the isolated neutral As–Ir diatomic system (lowest electronic state found, relative to the separate atoms) was studied in scalar-relativistic r2SCAN (remark: not checked against measurements), where its interaction energy at a separation of 0.35 Å equals 8719.5 eV, its interaction energy at a separation of 0.4 Å equals 5963.9 eV, its interaction energy at a separation of 0.45 Å equals 4207.7 eV, its interaction energy at a separation of 0.5 Å equals 3013.3 eV, its interaction energy at a separation of 0.6 Å equals 1573.6 eV and its interaction energy at a separation of 0.7 Å equals 874.6 eV.

the isolated neutral B–Ta diatomic system (lowest electronic state found, relative to the separate atoms) was studied in scalar-relativistic MP2 (remark: not checked against measurements; lacks spin-orbit coupling, which matters here; less sure, as one determinant describes the pair poorly), where its interaction energy at a separation of 1.3 Å equals 6.589 eV and its interaction energy at a separation of 1.4 Å equals 2.447 eV.

Within scalar-relativistic r2SCAN, the isolated neutral Mg–Sr diatomic system (lowest electronic state found, relative to the separate atoms) (remark: not checked against measurements) is found to have an interaction energy at a separation of 0.5 Å of 957.8 eV, an interaction energy at a separation of 0.6 Å of 549.0 eV, an interaction energy at a separation of 0.7 Å of 325.3 eV, an interaction energy at a separation of 0.8 Å of 206.1 eV, an interaction energy at a separation of 0.9 Å of 138.9 eV and an interaction energy at a separation of 1 Å of 97.73 eV.

Within scalar-relativistic r2SCAN, the isolated neutral Li–Cr diatomic system (lowest electronic state found, relative to the separate atoms) (remark: not checked against measurements) is found to have an interaction energy at a separation of 0.7 Å of 68.69 eV, an interaction energy at a separation of 0.8 Å of 42.84 eV, an interaction energy at a separation of 0.9 Å of 27.03 eV, an interaction energy at a separation of 1 Å of 17.63 eV, an interaction energy at a separation of 1.1 Å of 12.16 eV and an interaction energy at a separation of 1.2 Å of 8.525 eV.

Within scalar-relativistic CCSD(T), the isolated neutral Al–Kr diatomic system (lowest electronic state found, relative to the separate atoms) (remark: not checked against measurements) is found to have an interaction energy at a separation of 1.3 Å of 33.91 eV, an interaction energy at a separation of 1.4 Å of 23.58 eV, an interaction energy at a separation of 1.5 Å of 16.41 eV, an interaction energy at a separation of 1.6 Å of 11.48 eV, an interaction energy at a separation of 1.8 Å of 5.762 eV and an interaction energy at a separation of 2 Å of 3.017 eV.

Within scalar-relativistic r2SCAN, the isolated neutral Os–Pb diatomic system (lowest electronic state found, relative to the separate atoms) (remark: not checked against measurements) is found to have an interaction energy at a separation of 0.45 Å of 8144.5 eV, an interaction energy at a separation of 0.5 Å of 5649.2 eV, an interaction energy at a separation of 0.6 Å of 2935.2 eV, an interaction energy at a separation of 0.7 Å of 1643.0 eV, an interaction energy at a separation of 0.8 Å of 960.4 eV and an interaction energy at a separation of 0.9 Å of 581.4 eV.

the isolated neutral B–Si diatomic system (lowest electronic state found, relative to the separate atoms) was studied in scalar-relativistic Hartree-Fock (remark: not checked against measurements), where its interaction energy at a separation of 0.07 Å equals 9139.4 eV, its interaction energy at a separation of 0.1 Å equals 5440.5 eV, its interaction energy at a separation of 0.125 Å equals 3825.1 eV, its interaction energy at a separation of 0.15 Å equals 2827.0 eV, its interaction energy at a separation of 0.2 Å equals 1721.7 eV and its interaction energy at a separation of 0.25 Å equals 1152.2 eV.

Within scalar-relativistic CCSD(T), the isolated neutral He–As diatomic system (lowest electronic state found, relative to the separate atoms) (remark: not checked against measurements) is found to have an interaction energy at a separation of 2.2 Å of 0.568 eV, an interaction energy at a separation of 2.4 Å of 0.306 eV, an interaction energy at a separation of 2.6 Å of 0.161 eV, an interaction energy at a separation of 2.8 Å of 0.082 eV and an interaction energy at a separation of 3 Å of 0.040 eV.